At the r2SCAN-D4//ωB97X-D3(BJ) level, the product complex of the gas-phase ligand exchange Ni(tmeda)Cl2 + AlI3 → Ni(tmeda)ClI + AlClI2 (triplet; tmeda: tetramethylethylenediamine) (remark: not checked against measurements) shows an enthalpy relative to the separated reactants at 298 K of -160.5 kJ/mol. According to ωB97M-V//ωB97X-D3(BJ), the reactant-side complex (gas-phase ligand exchange, AlH(C2H5)2 + BH3 → AlH2(C2H5) + BH2CH2CH3) (singlet) (remark: not checked against measurements) has an enthalpy relative to the separated reactants at 298 K of -172.6 kJ/mol. At the PBE0-D3(BJ)//ωB97X-D3(BJ) level, the reactant complex of the gas-phase oxidative addition Rh(EtCp) + PH3 → RhH(EtCp)(PH2) (triplet) (remark: not checked against measurements) shows an enthalpy relative to the separated reactants at 298 K of -163.0 kJ/mol. According to r2SCAN-D4//ωB97X-D3(BJ), the reactant complex of the gas-phase oxidative addition Mo(C6H6)(CO)2 + Si2H6 → Mo(C6H6)(SiH3)2(CO)2 (singlet) (remark: not checked against measurements) has an enthalpy relative to the separated reactants at 298 K of -138.8 kJ/mol. According to ωB97M-V//ωB97X-D3(BJ), the pre-reaction complex of the gas-phase protolysis TaF5 + CH3SH → Ta(CH3S)F4 + HF (singlet) (remark: not checked against measurements) has an enthalpy relative to the separated reactants at 298 K of -79.1 kJ/mol. According to r2SCAN-D4//ωB97X-D3(BJ), the entrance-channel complex of the gas-phase Ga(C2H5)3 + CF3 → Ga(CH3CH)(C2H5)2 + CHF3 abstraction (doublet) (remark: not checked against measurements) has an enthalpy relative to the separated reactants at 298 K of -78.1 kJ/mol. According to ωB97M-V//ωB97X-D3(BJ), the pre-reaction complex of the gas-phase protolysis Ga(C2H5)2(CH3O) + CH3OH → Ga(C2H5)(CH3O)2 + C2H6 (singlet) (remark: not checked against measurements) has an enthalpy relative to the separated reactants at 298 K of -60.6 kJ/mol. At the ωB97M-V//ωB97X-D3(BJ) level, the pre-reaction complex of the gas-phase protolysis Mo(CH3O)Cl4 + CH3OH → Mo(CH3O)2Cl3 + HCl (doublet) (remark: not checked against measurements) shows an enthalpy relative to the separated reactants at 298 K of -84.6 kJ/mol. At the PW6B95-D3(BJ)//ωB97X-D3(BJ) level, the product complex for the gas-phase ligand-exchange reaction WHF5 + AlH3 → WH2F4 + AlH2F (singlet) (remark: not checked against measurements) shows an enthalpy relative to the separated reactants at 298 K of -246.7 kJ/mol. At the r2SCAN-D4//ωB97X-D3(BJ) level, the product complex of the gas-phase ligand exchange Rh(acac)(cod) + SiH3N(CH3)2 → Rh(N(CH3)2)(cod) + SiH3OC(CH3)(CHC(CH3)(O)) (singlet; acac: acetylacetonate, cod: 1,5-cyclooctadiene) (remark: not checked against measurements) shows an enthalpy relative to the separated reactants at 298 K of -29.8 kJ/mol. At the ωB97M-V//ωB97X-D3(BJ) level, the reactant complex of the gas-phase oxidative addition MoCl4 + H2S → MoH(SH)Cl4 (triplet) (remark: not checked against measurements) shows an enthalpy relative to the separated reactants at 298 K of -46.8 kJ/mol. At the ωB97M-V//ωB97X-D3(BJ) level, the reactant complex of the gas-phase ligand exchange SiH2Cl2 + Si(CH3)3(N(CH3)2) → SiHCl2N(CH3)2 + SiH(CH3)3 (singlet) (remark: not checked against measurements) shows an enthalpy relative to the separated reactants at 298 K of -23.2 kJ/mol. According to r2SCAN-D4//ωB97X-D3(BJ), an intermediate in the insertion reaction WO2Cl2 + GeH2 → WO2(GeH2Cl)Cl in the gas phase (singlet, with both the old and the new bonds) (remark: not checked against measurements) has an enthalpy relative to the separated reactants at 298 K of -134.7 kJ/mol. According to r2SCAN-D4//ωB97X-D3(BJ), the product complex of the gas-phase protolysis Rh(EtCp)(CO)2 + CH3SH → Rh(CH3S)(CO)2 + EtCpH (singlet; EtCpH: 1-ethylcyclopentadiene) (remark: not checked against measurements) has an enthalpy relative to the separated reactants at 298 K of -0.7 kJ/mol. At the ωB97M-V//ωB97X-D3(BJ) level, the reactant complex of the gas-phase ligand exchange Cu(acac)2 + Al(C2H5)3 → Cu(C2H5)(acac) + Al(C2H5)2(acac) (doublet; acac: acetylacetonate) (remark: not checked against measurements) shows an enthalpy relative to the separated reactants at 298 K of -100.1 kJ/mol. At the r2SCAN-D4//ωB97X-D3(BJ) level, the product complex for the gas-phase ligand-exchange reaction Pt(CH3)Cl(CO)2 + Al(CH3)3 → Pt(CH3)2(CO)2 + Al(CH3)2Cl (singlet) (remark: not checked against measurements) shows an enthalpy relative to the separated reactants at 298 K of -120.6 kJ/mol. At the ωB97M-V//ωB97X-D3(BJ) level, the pre-reaction complex of the gas-phase protolysis MoH3Cl + H2 → MoH4 + HCl (triplet) (remark: not checked against measurements) shows an enthalpy relative to the separated reactants at 298 K of -42.6 kJ/mol. At the ωB97M-V//ωB97X-D3(BJ) level, the product complex for the gas-phase ligand-exchange reaction Sn(CH3)4 + AlCl3 → Sn(CH3)3Cl + Al(CH3)Cl2 (singlet) (remark: not checked against measurements) shows an enthalpy relative to the separated reactants at 298 K of -69.0 kJ/mol. According to ωB97M-V//ωB97X-D3(BJ), the reactant complex of the gas-phase protolysis Ga(C2H5)F2 + HF → GaF3 + C2H6 (singlet) (remark: not checked against measurements) has an enthalpy relative to the separated reactants at 298 K of -47.8 kJ/mol. According to ωB97M-V//ωB97X-D3(BJ), an intermediate in the gas-phase ligand-exchange reaction ScCl3 + BBr3 → ScBrCl2 + BBr2Cl (singlet, with both the old and the new bonds, off the path) (remark: not checked against measurements) has an enthalpy relative to the separated reactants at 298 K of -71.9 kJ/mol. At the ωB97M-V//ωB97X-D3(BJ) level, the reactant complex of the gas-phase oxidative addition Rh(hfac)(CO) + H2O → RhH(hfac)(OH)(CO) (singlet; hfac: hexafluoroacetylacetonate) (remark: not checked against measurements) shows an enthalpy relative to the separated reactants at 298 K of -109.6 kJ/mol. At the PBE0-D3(BJ)//ωB97X-D3(BJ) level, the reactant-side complex (gas-phase ligand exchange, MoBr4 + BCl3 → MoBr3Cl + BBrCl2) (triplet) (remark: not checked against measurements) shows an enthalpy relative to the separated reactants at 298 K of -11.6 kJ/mol. According to r2SCAN-D4//ωB97X-D3(BJ), the reactant-side complex (gas-phase ligand exchange, NiHCl + AlH3 → NiH2 + AlH2Cl) (triplet) (remark: not checked against measurements) has an enthalpy relative to the separated reactants at 298 K of -184.9 kJ/mol. According to PBE0-D3(BJ)//ωB97X-D3(BJ), the product complex for the gas-phase ligand-exchange reaction ReCl5 + AlH(CH3)2 → ReHCl4 + Al(CH3)2Cl (triplet) (remark: not checked against measurements; strong spin-orbit coupling is left out) has an enthalpy relative to the separated reactants at 298 K of -215.8 kJ/mol.